With Boltzmann equation in r2SCAN, we obtain for ZrSbO4 (P-1) a share of the lattice thermal conductivity that is tunnelling between modes at 300 K by the Boltzmann equation in r2SCAN of 31.72 %, a ratio of the best direction's lattice thermal conductivity to the worst's at 300 K by the Boltzmann equation in r2SCAN of 1.34, a lattice thermal conductivity in r2SCAN at 300 K in the worst direction of 1.74 W/(m K), a mean width of the phonons, as a share of their frequency, at 300 K by the Boltzmann equation in r2SCAN of 3.99 % and a mean lattice thermal conductivity at 300 K by the Boltzmann equation in r2SCAN of 2.03 W/(m K).
Calculations on Ca2Zn2Si3 (Cmcm) with r2SCAN with the coupling to phonons yield a Sommerfeld coefficient γ in r2SCAN, with any correction for spin-orbit coupling of 4.42 mJ/(mol K²).
With PBEsol, we obtain for FeCo2 (P4/mmm) a mean spin polarisation of a current that phonons alone scatter of 96 %, a largest spin polarisation along any direction of a current that phonons alone scatter of 96 %, a size of the mean spin polarisation of a current that phonons alone scatter of 96 % and a phonon-limited resistivity at 300 K along the best direction of 3.20 μΩ cm.
With r2SCAN+rVV10, we obtain for chalcopyrite MgGeSb2 a density of 4.55 g/cm³, an energy above competing phases of 94 meV/atom and a cohesive energy of 2.98 eV/atom.
Calculations on Ta6W5Ru (Immm) with r2SCAN+rVV10 yield a density of 17.70 g/cm³, an energy above competing phases of 1 meV/atom, a cohesive energy of 8.42 eV/atom and a states at Fermi level of 0.48 per eV per atom.
Calculations on BaCd (Cmcm) with r2SCAN+rVV10, from the Fermi surface yield a mean plasma frequency of 2.85 eV.
Calculations on NdCdGa (P-62m) with r2SCAN (remark: 4f moments left out) yield a net moment of 0.00 μB per atom.
With r2SCAN, we obtain for Li4OsH6(11-20) (R-3c) an ionization potential of 4.31 eV.
With r2SCAN+rVV10, we obtain for the (103) surface of LiSn2Te3 (Immm) a work function of 4.77 eV.
With HSE06, we obtain for Dy2TeS2 (Pnma) (remark: 4f moments left out) a net moment of 0.00 μB per atom.
Calculations on Pt3Si2 (I4/mmm) with r2SCAN, from the Fermi surface yield a mean plasma frequency of 6.39 eV.
With r2SCAN+rVV10, we obtain for CdAlSbSe(01-18) (R3m) a surface energy of 0.64 J/m².
With r2SCAN+U, we obtain for Sm2V2O7 (Fd-3m) a shear modulus of 88 GPa and a Young's modulus of 230 GPa.
With r2SCAN, we obtain for K2Mg3SiP4 (Ibam) (temperature: 300) a lattice thermal conductivity along c at 300 K by the Boltzmann equation in r2SCAN of 0.92 W/(m K).
Calculations on Zr4AuIn3(104) (P4/mmm) with r2SCAN+rVV10 yield a work function of 4.22 eV.
Calculations on the (001) surface of Zr4SiC2 (Cmcm) with r2SCAN yield a surface energy of 2.04 J/m².
Calculations on Sb2AsTe (R-3m) with r2SCAN yield a net moment of 0.00 μB per atom.
Calculations on TiHg (P4/mmm) with r2SCAN yield an energy of formation of -0.13 eV per atom.
With r2SCAN, we obtain for 1H-CaAlSi a resistivity at 300 K of a square wire 8 nm wide in r2SCAN, with any correction for spin-orbit coupling of 50.7 μΩ cm, a Drude lifetime of the electrons at 300 K in r2SCAN, with any correction for spin-orbit coupling of 5.6 fs, a phonon-limited resistivity at 77 K by Ziman's formula in r2SCAN, with any correction for spin-orbit coupling of 9.16 μΩ cm, a plasma energy in r2SCAN, with any correction for spin-orbit coupling of 4.34 eV, a rise of the phonon-limited resistivity with temperature at 300 K in r2SCAN, with any correction for spin-orbit coupling of 0.352 % per K and a ratio of the highest to the lowest resistivity by direction of 3.14.
Calculations on pyrochlore Lu2Mn2O7 with r2SCAN yield a shear modulus of 126 GPa and a Young's modulus of 318 GPa.
With r2SCAN, we obtain for Na5Gd4Si4O16F (I-4) (remark: the magnetic order is undecided) a net moment of 0.00 μB per atom.
Calculations on Gd2Sn2O7 (Fd-3m) with r2SCAN yield a density of 7.67 g/cm³, an energy above competing phases of -91 meV/atom and a cohesive energy of 5.93 eV/atom.
Calculations on PaVO5 (C2/c) with r2SCAN+U yield a volume of 17.1 Å³ per atom.
Calculations on Zr2Cd (I4/mmm) with r2SCAN, with independent particles yield a film's extinction coefficient k at 193 nm of 2.08, a film's refractive index n at 193 nm of 1.21 and a thickness for an optical density of 3 at 193 nm of 54 nm.
With PBE0, we obtain for In2Mo3O12 (Pbcn) a net moment of 0.00 μB per atom.
Calculations on K2S3 (Cmc21) with HSE06 yield a calculated least direct gap of 2.42 eV.
With r2SCAN with spin-orbit coupling, we obtain for ordered In0.75Al0.25P (I-42m) a linear coefficient of the conduction edge's spin splitting in r2SCAN of 0.00 eV Å, a share of Rashba's pattern in the conduction edge's spins in r2SCAN of 0.00 % and a valley splitting of the valence edge in r2SCAN of 0.000 meV.
With Boltzmann equation in PET-OMat, on a structure that the potential relaxed and DFT didn't, we obtain for NaGd2Te3 (Immm) (temperature: 300) (remark: without scattering by electrons or spins; metallic, and in good metals electrons carry most of the heat; the lattice part leaves out scattering by electrons, so may be too high) a lattice thermal conductivity along b at 300 K by the Boltzmann equation in a learned potential of 7.22 W/(m K) and a lattice thermal conductivity along c at 300 K by the Boltzmann equation in a learned potential of 3.51 W/(m K).
With r2SCAN+rVV10, we obtain for Sr2Ni (Pnma) a density of 3.57 g/cm³, an energy above competing phases of 34 meV/atom, a cohesive energy of 2.91 eV/atom and a states at Fermi level of 0.60 per eV per atom.
Calculations on Hf2Ni3 (I4/mmm) with r2SCAN+rVV10 yield a width of the hyperbolic range of photon energy of 0.00 eV, a chroma C* of 4, a lightness L* of 73, a redness a* of -4, a yellowness b* of 1 and a least plasma energy over polarisations of 3.01 eV.
With r2SCAN, we obtain for NbIrSi (Pnma) a calculated band gap of 0.00 eV.
Calculations on ZrTaSb (I4/mmm) with r2SCAN yield a volume of 21.1 Å³ per atom.